| formula | symmetry | system | functional | remark | result |
|---|---|---|---|---|---|
| xenon (Xe) | Fm-3m | - | HSE06+D3 | doubtful: two programs disagree under rVV10 | mean atomic volume 72 Å^3/atom |
| Pb<sub>3</sub>SeTe<sub>2</sub> | P-3m1 | - | HSE06 | - | calculated minimum direct energy gap 1.087 eV |
| Ru<sub>5</sub>Al<sub>3</sub> | Cmmm | - | PBEsol | - | lattice constant a 5.984 angstrom; unit-cell parameter b 8.431 angstrom; c 4.245 angstrom; mass density 9.091 g/cc; mean nearest-neighbour distance 2.582 angstrom |
| C4H8Cl2N8Zn | P21/c | at 1.5 GPa | r2SCAN+rVV10 | - | reciprocal of the direction-averaged inverse hole effective mass 6.454 m0 |
| Ca2Ti2O5 | P4/mmm | - | HSE06 | - | bulk modulus B<sub>0</sub> 157 GPa |
| IrGe | Pnma | at 3 GPa | r2SCAN | - | first-shell Ge bond distance (max.) 2.584 angstrom; change in cell volume -1.613 % |
| D03 Fe3Ga | Fm-3m | - | PBEsol | - | electronic DOS in a window of about ±0.2 eV centered on the Fermi energy 0.822 states/eV per atom; Fermi-surface average of v<sub>F</sub> 2.542 10⁵ m/s; electron spin polarization in an energy window around E<sub>F</sub> -41.55 %; G<sub>VRH</sub> 71.40 GPa; Hill Young's modulus E<sub>H</sub> 191.7 GPa; elastic stiffness c11 230.8 GPa |
| ZnPtF<sub>6</sub> | R-3 | - | SevenNet-0 (machine-learned potential) | - | bulk modulus B<sub>0</sub> 34 GPa |